* ordered Sc0.125Al0.875N (space group Cm, #8), Ru at the Al position (Ru_{Al}), an ordered alloy, on the 2a site with 4 N neighbours at a mean 1.91 Å: DD-RSH-CAM distance from the Ru atom to its nearest neighbour, N (charge +3) 1.82 Å, displacement of the Ru atom from the lattice site (charge +3) 0.13 Å, distance from the Ru atom to its nearest neighbour, N (charge +2) 1.86 Å, displacement of the Ru atom from the lattice site (charge +2) 0.25 Å, distance from the Ru atom to its nearest neighbour, N (charge +1) 1.89 Å, displacement of the Ru atom from the lattice site (charge +1) 0.33 Å
* ordered In0.125Al0.875N (space group Cm, #8), Ru at the Al position (Ru_{Al}), an ordered alloy, on the 4b site with 4 N neighbours at a mean 1.90 Å: HSE06 hybrid DFT distance from the Ru atom to its nearest neighbour, N (charge +2) 1.87 Å, displacement of the Ru atom from the lattice site (charge +2) 0.10 Å, distance from the Ru atom to its nearest neighbour, N (charge +1) 1.94 Å, displacement of the Ru atom from the lattice site (charge +1) 0.13 Å, distance from the Ru atom to its nearest neighbour, N (charge 0) 2.02 Å, displacement of the Ru atom from the lattice site (charge 0) 0.13 Å
* Al3N4Y (space group Cm, #8), interstitial Ru (Ru_{i}), an ordered alloy: r2SCAN meta-GGA (remark: the guest may have taken a host atom's site) distance from the Ru atom to its nearest neighbour, N (charge +4) 1.90 Å
* GaAl7N8 (space group Cm), Ru on Ga's site, an ordered alloy: r2SCAN meta-GGA distance from the Ru atom to its nearest neighbour, N (charge 0) 2.03 Å, displacement of the Ru atom from the lattice site (charge 0) 0.23 Å, distance from the Ru atom to its nearest neighbour, N (charge -2) 2.13 Å, displacement of the Ru atom from the lattice site (charge -2) 0.28 Å
* wurtzite GaN (space group P6_3mc, #186), Ru at the Ga position (Ru_{Ga}): DD-RSH-CAM distance from the Ru atom to its nearest neighbour, N (charge 0) 1.98 Å, displacement of the Ru atom from the lattice site (charge 0) 0.11 Å, distance from the Ru atom to its nearest neighbour, N (charge -1) 2.10 Å, displacement of the Ru atom from the lattice site (charge -1) 0.15 Å